First-principles data

When interstitial He (He(i)) diffusion in Ir (path: the lowest for long-range travel) is calculated with RPBE (remark: the same calculation in PBEsol missed its lab check), the lowest principal value of the migration dipole tensor, P_saddle − ⟨P_ground⟩ with the ground state averaged over its orientations (positive when it dilates the lattice) is -8.8 eV, the ΔP2 (ΔP1 ≤ ΔP2 ≤ ΔP3), principal values of the saddle-point elastic dipole minus the orientation-averaged ground-state dipole, positive = expansive is -0.1 eV and the highest principal value of the activation elastic dipole tensor (saddle point minus orientation-averaged ground state, positive for expansion) is 13.2 eV.
We ran RPBE on the Ga–vacancy pair moving on the Ta sublattice in theta-TaN (space group P-6m2) (path: the lowest for long-range travel within one plane) (remark: a rival form or path lies close; not checked against measurements) and found that its lowest principal value of the migration dipole tensor, P_saddle − ⟨P_ground⟩ with the ground state averaged over its orientations (positive when it dilates the lattice) is 3.8 eV, its ΔP2 (ΔP1 ≤ ΔP2 ≤ ΔP3), principal values of the saddle-point elastic dipole minus the orientation-averaged ground-state dipole, positive = expansive is 10.3 eV and its highest principal value of the activation elastic dipole tensor (saddle point minus orientation-averaged ground state, positive for expansion) is 11.7 eV.
We ran DFT-r2SCAN on interstitial Sn (Sn(i)) diffusion in Ge (path: the lowest for long-range travel, charge +2) (remark: a rival form or path lies close; this method missed its lab check) and found that its lowest principal value of the migration dipole tensor, P_saddle − ⟨P_ground⟩ with the ground state averaged over its orientations (positive when it dilates the lattice) is -2.1 eV, its ΔP2 (ΔP1 ≤ ΔP2 ≤ ΔP3), principal values of the saddle-point elastic dipole minus the orientation-averaged ground-state dipole, positive = expansive is -2.1 eV and its highest principal value of the activation elastic dipole tensor (saddle point minus orientation-averaged ground state, positive for expansion) is 4.5 eV.
When the N–vacancy pair moving on the As sublattice in GaAs (path: the lowest for long-range travel, charge +1) is calculated with DD-r2SCAN (remark: a rival form or path lies close; the same calculation in r2SCAN missed its lab check), the lowest principal value of the migration dipole tensor, P_saddle − ⟨P_ground⟩ with the ground state averaged over its orientations (positive when it dilates the lattice) is -3.5 eV, the ΔP2 (ΔP1 ≤ ΔP2 ≤ ΔP3), principal values of the saddle-point elastic dipole minus the orientation-averaged ground-state dipole, positive = expansive is 3.2 eV and the highest principal value of the activation elastic dipole tensor (saddle point minus orientation-averaged ground state, positive for expansion) is 13.2 eV.
When Na migration by the interstitial mechanism in diamond cubic Si (space group Fd-3m) (path: the lowest for long-range travel, charge +1) is calculated with DFT-r2SCAN (remark: this method missed its lab check), the lowest principal value of the migration dipole tensor, P_saddle − ⟨P_ground⟩ with the ground state averaged over its orientations (positive when it dilates the lattice) is -5.3 eV, the ΔP2 (ΔP1 ≤ ΔP2 ≤ ΔP3), principal values of the saddle-point elastic dipole minus the orientation-averaged ground-state dipole, positive = expansive is 5.8 eV and the highest principal value of the activation elastic dipole tensor (saddle point minus orientation-averaged ground state, positive for expansion) is 5.8 eV.
When Zn migration by the interstitial mechanism in α-quartz SiO2 (space group P3221) (path: the lowest for long-range travel along one line, charge 0) is calculated with DFT-HSE06 (remark: a rival form or path lies close; not checked against measurements), the lowest principal value of the migration dipole tensor, P_saddle − ⟨P_ground⟩ with the ground state averaged over its orientations (positive when it dilates the lattice) is -2.2 eV, the ΔP2 (ΔP1 ≤ ΔP2 ≤ ΔP3), principal values of the saddle-point elastic dipole minus the orientation-averaged ground-state dipole, positive = expansive is 1.3 eV and the highest principal value of the activation elastic dipole tensor (saddle point minus orientation-averaged ground state, positive for expansion) is 5.0 eV.
We ran DFT-HSE06 on the Mg–vacancy pair moving on the Ga sublattice in β-Ga2O3 (space group C2/m) (path: the lowest for long-range travel along one line, charge -4) (remark: the pair may not be bound; a rival form or path lies close; not checked against measurements) and found that its lowest principal value of the migration dipole tensor, P_saddle − ⟨P_ground⟩ with the ground state averaged over its orientations (positive when it dilates the lattice) is -10.5 eV, its ΔP2 (ΔP1 ≤ ΔP2 ≤ ΔP3), principal values of the saddle-point elastic dipole minus the orientation-averaged ground-state dipole, positive = expansive is -0.8 eV and its highest principal value of the activation elastic dipole tensor (saddle point minus orientation-averaged ground state, positive for expansion) is 3.1 eV.
We ran DFT-r2SCAN on Ca migration by the interstitial mechanism in zinc-blende SiGe (space group F-43m) (an ordered alloy, path: the lowest for long-range travel, charge +2) (remark: not checked against measurements) and found that its lowest principal value of the migration dipole tensor, P_saddle − ⟨P_ground⟩ with the ground state averaged over its orientations (positive when it dilates the lattice) is -8.5 eV, its ΔP2 (ΔP1 ≤ ΔP2 ≤ ΔP3), principal values of the saddle-point elastic dipole minus the orientation-averaged ground-state dipole, positive = expansive is 8.0 eV and its highest principal value of the activation elastic dipole tensor (saddle point minus orientation-averaged ground state, positive for expansion) is 8.0 eV.
We ran DFT-HSE06 on interstitial Al (Al(i)) diffusion in Si2N2O (space group Cmc21) (path: the lowest for long-range travel along one line, charge +1) (remark: not checked against measurements) and found that its lowest principal value of the migration dipole tensor, P_saddle − ⟨P_ground⟩ with the ground state averaged over its orientations (positive when it dilates the lattice) is -7.5 eV, its ΔP2 (ΔP1 ≤ ΔP2 ≤ ΔP3), principal values of the saddle-point elastic dipole minus the orientation-averaged ground-state dipole, positive = expansive is -1.5 eV and its highest principal value of the activation elastic dipole tensor (saddle point minus orientation-averaged ground state, positive for expansion) is 4.1 eV.
We ran DFT-PBEsol on interstitial Co (Co(i)) diffusion in ZrHfO4 (space group Pc) (an ordered alloy, path: the lowest for long-range travel along one line, charge +3) (remark: a change of spin could lower the barrier; a rival form or path lies close; the supercell may bias an open shell's anisotropy; not checked against measurements) and found that its lowest principal value of the migration dipole tensor, P_saddle − ⟨P_ground⟩ with the ground state averaged over its orientations (positive when it dilates the lattice) is -9.4 eV, its ΔP2 (ΔP1 ≤ ΔP2 ≤ ΔP3), principal values of the saddle-point elastic dipole minus the orientation-averaged ground-state dipole, positive = expansive is 2.5 eV and its highest principal value of the activation elastic dipole tensor (saddle point minus orientation-averaged ground state, positive for expansion) is 7.7 eV.
We ran DFT-PBEsol on interstitial H (H(i)) diffusion in GaP (path: the lowest for long-range travel, charge +1) (remark: not checked against measurements) and found that its lowest principal value of the migration dipole tensor, P_saddle − ⟨P_ground⟩ with the ground state averaged over its orientations (positive when it dilates the lattice) is -6.8 eV, its ΔP2 (ΔP1 ≤ ΔP2 ≤ ΔP3), principal values of the saddle-point elastic dipole minus the orientation-averaged ground-state dipole, positive = expansive is -1.9 eV and its highest principal value of the activation elastic dipole tensor (saddle point minus orientation-averaged ground state, positive for expansion) is -1.6 eV.
When interstitial Na (Na(i)) diffusion in theta-Al2O3 (path: the lowest for long-range travel along one line, charge +1) is calculated with DFT-PBEsol (remark: a rival form or path lies close; not checked against measurements), the lowest principal value of the migration dipole tensor, P_saddle − ⟨P_ground⟩ with the ground state averaged over its orientations (positive when it dilates the lattice) is -1.0 eV, the ΔP2 (ΔP1 ≤ ΔP2 ≤ ΔP3), principal values of the saddle-point elastic dipole minus the orientation-averaged ground-state dipole, positive = expansive is 2.6 eV and the highest principal value of the activation elastic dipole tensor (saddle point minus orientation-averaged ground state, positive for expansion) is 3.5 eV.
When P migration by the vacancy mechanism in beta-Si3N4 (space group P63/m) (path: the lowest for long-range travel along one line, on N's site, paired with a vacancy of N, charge +1) is calculated with DFT-r2SCAN (remark: a rival form or path lies close; not checked against measurements), the lowest principal value of the migration dipole tensor, P_saddle − ⟨P_ground⟩ with the ground state averaged over its orientations (positive when it dilates the lattice) is -7.6 eV, the ΔP2 (ΔP1 ≤ ΔP2 ≤ ΔP3), principal values of the saddle-point elastic dipole minus the orientation-averaged ground-state dipole, positive = expansive is 3.7 eV and the highest principal value of the activation elastic dipole tensor (saddle point minus orientation-averaged ground state, positive for expansion) is 13.2 eV.
When Cr migration by the vacancy mechanism in Rh (space group Fm-3m) (path: the lowest for long-range travel, on Rh's site, paired with a vacancy of Rh) is calculated with DFT-PBEsol (remark: this method missed its lab check), the lowest principal value of the migration dipole tensor, P_saddle − ⟨P_ground⟩ with the ground state averaged over its orientations (positive when it dilates the lattice) is 0.9 eV, the ΔP2 (ΔP1 ≤ ΔP2 ≤ ΔP3), principal values of the saddle-point elastic dipole minus the orientation-averaged ground-state dipole, positive = expansive is 1.0 eV and the highest principal value of the activation elastic dipole tensor (saddle point minus orientation-averaged ground state, positive for expansion) is 11.2 eV.
When the Bi–vacancy pair moving on the Si sublattice in 4H-SiC (path: the lowest for long-range travel within one plane, charge +1) is calculated with DFT-r2SCAN (remark: a rival form or path lies close; the supercell may bias an open shell's anisotropy; not checked against measurements), the lowest principal value of the migration dipole tensor, P_saddle − ⟨P_ground⟩ with the ground state averaged over its orientations (positive when it dilates the lattice) is 6.5 eV, the ΔP2 (ΔP1 ≤ ΔP2 ≤ ΔP3), principal values of the saddle-point elastic dipole minus the orientation-averaged ground-state dipole, positive = expansive is 9.2 eV and the highest principal value of the activation elastic dipole tensor (saddle point minus orientation-averaged ground state, positive for expansion) is 33.7 eV.
We ran DFT-PBEsol on interstitial Fe (Fe(i)) diffusion in monoclinic HfO2 (path: the lowest for long-range travel, charge +3) (remark: a change of spin could lower the barrier; a rival form or path lies close; the supercell may bias an open shell's anisotropy; not checked against measurements) and found that its lowest principal value of the migration dipole tensor, P_saddle − ⟨P_ground⟩ with the ground state averaged over its orientations (positive when it dilates the lattice) is 0.8 eV, its ΔP2 (ΔP1 ≤ ΔP2 ≤ ΔP3), principal values of the saddle-point elastic dipole minus the orientation-averaged ground-state dipole, positive = expansive is 8.8 eV and its highest principal value of the activation elastic dipole tensor (saddle point minus orientation-averaged ground state, positive for expansion) is 18.0 eV.
When Mn migration by the interstitial mechanism in bixbyite In2O3 (space group Ia-3) (path: the lowest for long-range travel, charge +2) is calculated with DFT-r2SCAN (remark: the supercell may bias an open shell's anisotropy; not checked against measurements), the lowest principal value of the migration dipole tensor, P_saddle − ⟨P_ground⟩ with the ground state averaged over its orientations (positive when it dilates the lattice) is -0.9 eV, the ΔP2 (ΔP1 ≤ ΔP2 ≤ ΔP3), principal values of the saddle-point elastic dipole minus the orientation-averaged ground-state dipole, positive = expansive is 7.7 eV and the highest principal value of the activation elastic dipole tensor (saddle point minus orientation-averaged ground state, positive for expansion) is 11.1 eV.
We ran DFT-r2SCAN on the Ge–vacancy pair moving on the Ti sublattice in C54 TiSi2 (space group Fddd) (path: the lowest for long-range travel along one line) (remark: a rival form or path lies close; not checked against measurements) and found that its lowest principal value of the migration dipole tensor, P_saddle − ⟨P_ground⟩ with the ground state averaged over its orientations (positive when it dilates the lattice) is 6.9 eV, its ΔP2 (ΔP1 ≤ ΔP2 ≤ ΔP3), principal values of the saddle-point elastic dipole minus the orientation-averaged ground-state dipole, positive = expansive is 13.5 eV and its highest principal value of the activation elastic dipole tensor (saddle point minus orientation-averaged ground state, positive for expansion) is 18.5 eV.
We ran RPBE on the Ti–vacancy pair moving on the Ag sublattice in Ag (path: the lowest for long-range travel) (remark: a rival form or path lies close; the same calculation in PBEsol missed its lab check) and found that its lowest principal value of the migration dipole tensor, P_saddle − ⟨P_ground⟩ with the ground state averaged over its orientations (positive when it dilates the lattice) is -1.5 eV, its ΔP2 (ΔP1 ≤ ΔP2 ≤ ΔP3), principal values of the saddle-point elastic dipole minus the orientation-averaged ground-state dipole, positive = expansive is -0.1 eV and its highest principal value of the activation elastic dipole tensor (saddle point minus orientation-averaged ground state, positive for expansion) is 4.4 eV.
When the Sn–vacancy pair moving on the Mo sublattice in Mo (path: the lowest for long-range travel) is calculated with DFT-PBEsol (remark: this method missed its lab check), the lowest principal value of the migration dipole tensor, P_saddle − ⟨P_ground⟩ with the ground state averaged over its orientations (positive when it dilates the lattice) is -3.6 eV, the ΔP2 (ΔP1 ≤ ΔP2 ≤ ΔP3), principal values of the saddle-point elastic dipole minus the orientation-averaged ground-state dipole, positive = expansive is 0.7 eV and the highest principal value of the activation elastic dipole tensor (saddle point minus orientation-averaged ground state, positive for expansion) is 3.9 eV.
We ran RPBE on interstitial O (O(i)) diffusion in Pt (path: the lowest for long-range travel) (remark: the same calculation in PBEsol missed its lab check) and found that its lowest principal value of the migration dipole tensor, P_saddle − ⟨P_ground⟩ with the ground state averaged over its orientations (positive when it dilates the lattice) is -2.1 eV, its ΔP2 (ΔP1 ≤ ΔP2 ≤ ΔP3), principal values of the saddle-point elastic dipole minus the orientation-averaged ground-state dipole, positive = expansive is 4.0 eV and its highest principal value of the activation elastic dipole tensor (saddle point minus orientation-averaged ground state, positive for expansion) is 4.0 eV.
When interstitial Br (Br(i)) diffusion in ZnGaInO4 (space group P2/m) (with its cations ordered, path: the lowest for long-range travel along one line, charge +1) is calculated with DFT-r2SCAN (remark: a rival form or path lies close; not checked against measurements), the lowest principal value of the migration dipole tensor, P_saddle − ⟨P_ground⟩ with the ground state averaged over its orientations (positive when it dilates the lattice) is -15.4 eV, the ΔP2 (ΔP1 ≤ ΔP2 ≤ ΔP3), principal values of the saddle-point elastic dipole minus the orientation-averaged ground-state dipole, positive = expansive is -2.6 eV and the highest principal value of the activation elastic dipole tensor (saddle point minus orientation-averaged ground state, positive for expansion) is 5.7 eV.
We ran DFT-PBEsol on interstitial Ru (Ru(i)) diffusion in m-ZrO2 (path: the lowest for long-range travel within one plane, charge +1) (remark: a rival form or path lies close; the supercell may bias an open shell's anisotropy; not checked against measurements) and found that its lowest principal value of the migration dipole tensor, P_saddle − ⟨P_ground⟩ with the ground state averaged over its orientations (positive when it dilates the lattice) is -6.0 eV, its ΔP2 (ΔP1 ≤ ΔP2 ≤ ΔP3), principal values of the saddle-point elastic dipole minus the orientation-averaged ground-state dipole, positive = expansive is 6.3 eV and its highest principal value of the activation elastic dipole tensor (saddle point minus orientation-averaged ground state, positive for expansion) is 12.3 eV.
We ran DFT-HSE06 on interstitial Cl (Cl(i)) diffusion in InP (path: the lowest for long-range travel, charge +1) (remark: the same calculation in r2SCAN missed its lab check) and found that its lowest principal value of the migration dipole tensor, P_saddle − ⟨P_ground⟩ with the ground state averaged over its orientations (positive when it dilates the lattice) is -2.0 eV, its ΔP2 (ΔP1 ≤ ΔP2 ≤ ΔP3), principal values of the saddle-point elastic dipole minus the orientation-averaged ground-state dipole, positive = expansive is 2.4 eV and its highest principal value of the activation elastic dipole tensor (saddle point minus orientation-averaged ground state, positive for expansion) is 3.5 eV.
We ran DFT-r2SCAN on interstitial F (F(i)) diffusion in zincblende BN (path: the lowest for long-range travel, charge +1) (remark: depends on the cell's size; not checked against measurements) and found that its lowest principal value of the migration dipole tensor, P_saddle − ⟨P_ground⟩ with the ground state averaged over its orientations (positive when it dilates the lattice) is -15.6 eV, its ΔP2 (ΔP1 ≤ ΔP2 ≤ ΔP3), principal values of the saddle-point elastic dipole minus the orientation-averaged ground-state dipole, positive = expansive is 12.1 eV and its highest principal value of the activation elastic dipole tensor (saddle point minus orientation-averaged ground state, positive for expansion) is 21.0 eV.
We ran DFT-r2SCAN on the W–vacancy pair moving on the Al sublattice in Al (path: the lowest for long-range travel) (remark: the same calculation in PBEsol missed its lab check) and found that its lowest principal value of the migration dipole tensor, P_saddle − ⟨P_ground⟩ with the ground state averaged over its orientations (positive when it dilates the lattice) is -5.2 eV, its ΔP2 (ΔP1 ≤ ΔP2 ≤ ΔP3), principal values of the saddle-point elastic dipole minus the orientation-averaged ground-state dipole, positive = expansive is 0.8 eV and its highest principal value of the activation elastic dipole tensor (saddle point minus orientation-averaged ground state, positive for expansion) is 7.3 eV.
We ran DFT-PBEsol on the As–vacancy pair moving on the C sublattice in C (space group Fd-3m) (path: the lowest for long-range travel, charge -1) (remark: depends on the cell's size; a rival form or path lies close; the same calculation in r2SCAN missed its lab check) and found that its lowest principal value of the migration dipole tensor, P_saddle − ⟨P_ground⟩ with the ground state averaged over its orientations (positive when it dilates the lattice) is -26.8 eV, its ΔP2 (ΔP1 ≤ ΔP2 ≤ ΔP3), principal values of the saddle-point elastic dipole minus the orientation-averaged ground-state dipole, positive = expansive is 23.6 eV and its highest principal value of the activation elastic dipole tensor (saddle point minus orientation-averaged ground state, positive for expansion) is 44.2 eV.
When interstitial Na (Na(i)) diffusion in CuAu-I ordered GaInAs2 (an ordered alloy, path: the lowest for long-range travel within one plane, charge +1) is calculated with DFT-PBEsol (remark: a rival form or path lies close; not checked against measurements), the lowest principal value of the migration dipole tensor, P_saddle − ⟨P_ground⟩ with the ground state averaged over its orientations (positive when it dilates the lattice) is -3.0 eV, the ΔP2 (ΔP1 ≤ ΔP2 ≤ ΔP3), principal values of the saddle-point elastic dipole minus the orientation-averaged ground-state dipole, positive = expansive is 3.0 eV and the highest principal value of the activation elastic dipole tensor (saddle point minus orientation-averaged ground state, positive for expansion) is 3.7 eV.
We ran DFT-PBEsol on the Re–vacancy pair moving on the Ru sublattice in Ru (path: the lowest for long-range travel) (remark: a rival form or path lies close; this method missed its lab check) and found that its lowest principal value of the migration dipole tensor, P_saddle − ⟨P_ground⟩ with the ground state averaged over its orientations (positive when it dilates the lattice) is 0.8 eV, its ΔP2 (ΔP1 ≤ ΔP2 ≤ ΔP3), principal values of the saddle-point elastic dipole minus the orientation-averaged ground-state dipole, positive = expansive is 1.4 eV and its highest principal value of the activation elastic dipole tensor (saddle point minus orientation-averaged ground state, positive for expansion) is 14.2 eV.
When interstitial W (W(i)) diffusion in hexagonal La2O3 (path: the lowest for long-range travel within one plane, charge +2) is calculated with DFT-PBEsol (remark: not checked against measurements), the lowest principal value of the migration dipole tensor, P_saddle − ⟨P_ground⟩ with the ground state averaged over its orientations (positive when it dilates the lattice) is 4.9 eV, the ΔP2 (ΔP1 ≤ ΔP2 ≤ ΔP3), principal values of the saddle-point elastic dipole minus the orientation-averaged ground-state dipole, positive = expansive is 14.9 eV and the highest principal value of the activation elastic dipole tensor (saddle point minus orientation-averaged ground state, positive for expansion) is 30.9 eV.
When interstitial O (O(i)) diffusion in zincblende ZnS (space group F-43m) (path: the lowest for long-range travel, charge -2) is calculated with DFT-HSE06 (remark: not checked against measurements), the lowest principal value of the migration dipole tensor, P_saddle − ⟨P_ground⟩ with the ground state averaged over its orientations (positive when it dilates the lattice) is -10.5 eV, the ΔP2 (ΔP1 ≤ ΔP2 ≤ ΔP3), principal values of the saddle-point elastic dipole minus the orientation-averaged ground-state dipole, positive = expansive is -7.2 eV and the highest principal value of the activation elastic dipole tensor (saddle point minus orientation-averaged ground state, positive for expansion) is 4.5 eV.